First-principles data

| compound | case | method | remark | result |
|---|---|---|---|---|
| gaseous ZnCl(NHMe) | - | PBE0-D3(BJ) | - | electric dipole moment 2.35 D; orbital energy of the HOMO -6.60 eV; calculated HOMO-LUMO separation 5.64 eV; zero point energy 143.7 kJ mol⁻¹; S° at T = 298 K 339 J/(mol K); ω of the strongest IR band (harmonic) 2994 1/cm |
| gaseous WOF4(CO) | - | PBE0-D3(BJ) | - | electric dipole moment 2.17 D; orbital energy of the HOMO -11.29 eV; calculated HOMO-LUMO separation 7.67 eV; zero point energy 52.2 kJ mol⁻¹; S° at T = 298 K 403 J/(mol K); ω of the strongest IR band (harmonic) 687 1/cm |
| gaseous RuH(C2H5)Cp(OH)(CO) | - | ωB97X-D3(BJ) | a species has a lower, rearranged form | dipole moment μ 3.86 D |
| gaseous BH3(NHMe2) | name: (dimethylamine)trihydridoboron | ωB97M-V without VV10//ωB97X-D3(BJ) | - | μ 5.17 D |
| gaseous Mo(NH2O)(OH)Br2 | - | ωB97X-D3(BJ) | - | dipole moment μ 5.10 D |
| gaseous MoO(OSiF(OSiH3)2)(OH)Br2 | - | ωB97X-D3(BJ) | - | dipole moment μ 2.76 D |
| gaseous AsCl2(OMe) | - | PBE0-D3(BJ) | - | electric dipole moment 1.31 D; orbital energy of the HOMO -8.55 eV; calculated HOMO-LUMO separation 7.11 eV; zero point energy 118.1 kJ mol⁻¹; S° at T = 298 K 363 J/(mol K); ω of the strongest IR band (harmonic) 1080 1/cm |
| gaseous La(hmds)3 | hmds: bis(trimethylsilyl)amido | PBE0-D3(BJ) | - | electric dipole moment 0.01 D; orbital energy of the HOMO -6.52 eV; calculated HOMO-LUMO separation 6.01 eV; zero point energy 1794.6 kJ mol⁻¹; S° at T = 298 K 1150 J/(mol K); ω of the strongest IR band (harmonic) 1055 1/cm |
| gaseous Sc(acnac)3 | acnac: 4-methylamino-3-penten-2-onato | PBE0-D3(BJ) | - | electric dipole moment 2.04 D; orbital energy of the HOMO -5.68 eV; calculated HOMO-LUMO separation 4.77 eV; zero point energy 1208.8 kJ mol⁻¹; S° at T = 298 K 790 J/(mol K); ω of the strongest IR band (harmonic) 1576 1/cm |
| gaseous PtCl2(CO)2 | - | ωB97X-D3(BJ) | - | dipole moment μ 5.68 D |
| isolated neutral Kr–Tl atom pair | sign convention: + for a positive Tl end, state: lowest found | scalar-relativistic r2SCAN | - | dipole moment function μ(R) at R = 0.35 Å -3.02 D; dipole moment function μ(R) at R = 0.4 Å -1.62 D; dipole moment function μ(R) at R = 0.45 Å 1.16 D; dipole moment function μ(R) at R = 0.5 Å 0.87 D; dipole moment function μ(R) at R = 0.6 Å -2.17 D; dipole moment function μ(R) at R = 0.7 Å -3.74 D |
| gaseous Zr(vinyl)(OMe)3 | name: trimethoxo(vinyl)zirconium | ωB97M-V without VV10//ωB97X-D3(BJ) | - | μ 2.04 D |